Simulation summary

Calculations on RbI2 (space group C2/m) with GGA-PBEsol yield a volumetric mass density of 3.940 g/cm³, a mean nearest-neighbour distance of 3.241 Å, a unit cell dimension a of 6.899 Å, a unit-cell edge length b of 6.894 Å, a cell parameter along the c axis of 12.47 Å and a β (conventional cell) of 105.4 °.
With r²SCAN, we obtain for Lu2MgGeO6 (space group R3) a volumetric mass density of 8.136 g/cm³, a mean nearest-neighbour distance of 1.972 Å, a unit cell dimension a of 5.329 Å, a cell parameter along the c axis of 13.52 Å and a mean distance between the lutetium site and the 6 closest atoms of 2.254 Å.
With r²SCAN, we obtain for AuRb4I3 (space group Cmmm) a volumetric mass density of 3.918 g/cm³, a mean nearest-neighbour distance of 3.620 Å, a unit cell dimension a of 10.33 Å, a unit-cell edge length b of 14.61 Å, a cell parameter along the c axis of 5.164 Å and a mean distance between the iodine site and the 6 closest atoms of 3.674 Å.
Calculations on Au2SbSn (space group Pm) with GGA-PBEsol yield a volumetric mass density of 12.10 g/cm³, a mean nearest-neighbour distance of 2.807 Å, a unit cell dimension a of 4.146 Å, a unit-cell edge length b of 3.887 Å, a cell parameter along the c axis of 5.608 Å and a β (conventional cell) of 105.6 °.
Calculations on Al4N3Sb (space group Cm) with r²SCAN yield a volumetric mass density of 3.800 g/cm³, a mean nearest-neighbour distance of 1.967 Å, a unit cell dimension a of 11.60 Å, a unit-cell edge length b of 3.222 Å, a cell parameter along the c axis of 6.466 Å and a β (conventional cell) of 100.6 °.
With r²SCAN, we obtain for WCaSr2O6 (space group I4/m) a volumetric mass density of 5.896 g/cm³, a mean nearest-neighbour distance of 2.094 Å, a unit cell dimension a of 5.769 Å, a cell parameter along the c axis of 8.381 Å and an average distance d_avg from Sr to the 12 nearest atoms of 2.933 Å.
Calculations on Al2Cu3Ir (space group Cmmm) with r²SCAN yield a volumetric mass density of 9.382 g/cm³, a mean nearest-neighbour distance of 2.552 Å, a unit cell dimension a of 3.820 Å, a unit-cell edge length b of 10.99 Å, a cell parameter along the c axis of 3.684 Å and a mean distance between the iridium site and the 12 closest atoms of 2.619 Å.
Calculations on GaAlSrPo4 (space group I222) with HSE yield a volumetric mass density of 6.738 g/cm³, a mean nearest-neighbour distance of 2.855 Å, a unit cell dimension a of 6.879 Å, a unit-cell edge length b of 8.528 Å, a cell parameter along the c axis of 8.572 Å and a mean distance between the strontium site and the 8 closest atoms of 3.591 Å.
With r2SCAN+D3(BJ), we obtain for ZrV2S3Se3 (space group P3m1) a volumetric mass density of 4.776 g/cm³, a mean nearest-neighbour distance of 2.492 Å, a unit cell dimension a of 3.483 Å, a cell parameter along the c axis of 17.41 Å and a mean distance between the vanadium site and the 6 closest atoms of 2.434 Å.
With r²SCAN, we obtain for Zr5Nb3 (space group P4/mmm) a volumetric mass density of 7.257 g/cm³, a mean nearest-neighbour distance of 2.954 Å, a unit cell dimension a of 3.476 Å, a cell parameter along the c axis of 13.92 Å and a mean distance between the zirconium site and the 8 closest atoms of 3.046 Å.
With r²SCAN, we obtain for NaCl-type lanthanum monoxide (+3% (001) biaxial strain) a volumetric mass density of 7.218 g/cm³, a mean nearest-neighbour distance of 2.534 Å, a shortest O nearest-neighbour distance of 2.534 Å, a maximum first-shell O–neighbour separation r_max of 2.652 Å and a strain perpendicular to the (001) plane of -1.548 %.
Calculations on Ta3Cu2 (space group P-3m1) with r²SCAN yield a volumetric mass density of 13.41 g/cm³, a mean nearest-neighbour distance of 2.599 Å, a unit cell dimension a of 4.258 Å, a cell parameter along the c axis of 5.284 Å and a mean first-shell distance ⟨R⟩ for the Ta site of 2.790 Å.